First-principles data

gallium nitride (GaN)
functional: PBEsol
Ga–N interatomic distance (4 closest N neighbours): 1.95 Å
k_stretch(Ga–N) for the 4 nearest N atoms: 7.9 eV/Å²